HSE run on Zr3Co8Ni in No. 8, neutral Zr vacancy (next to 12 Co and 4 Zr), vs. pure elements, 36 atoms/cell (remark: doubtful: it includes the strain energy of another functional's geometry) finished: energy of formation = 1.0 eV